Al,Mo-codoped polar orthorhombic HfO2 (Pca2₁) with 6.25% Al and 3.12% Mo on the cation sites (cell and ions relaxed to zero stress, single Hf29Al2MoO64 SQS cell) was studied in r2SCAN meta-GGA (remark: not checked against measurements), where its computed band gap (counting any defect levels) equals 2.20 eV.
o-HfO2 (Pca2₁, polar) with 3.12% of O sites vacant and uncompensated ((111) film at +2% biaxial strain, Hf32O62 cell, lowest unconstrained path found for polarization reversal in 32 formula units) was studied in HSE06 on r2SCAN+rVV10 geometries (remark: the saddle is unconfirmed), where its computed band gap (at the transition state) equals 2.21 eV.
wurtzite GaN with Sb on 16.7% of the cation sites (stress-free, one quasi-random Ga40Sb8N48 cell) was studied in HSE06 on r2SCAN+rVV10 geometries (remark: this method missed its lab check), where its computed band gap (counting any defect levels) equals 0.90 eV.
wurtzite AlN co-doped with Li (4.17% of cation sites) and Hf (8.33% of cation sites) (stress-free, single Al42Hf4Li2N48 special quasirandom structure, lowest-barrier path found without constraints for polarization reversal in 48 formula units) was studied in HSE06 on r2SCAN+rVV10 geometries, where its computed band gap (at the transition state) equals 4.16 eV.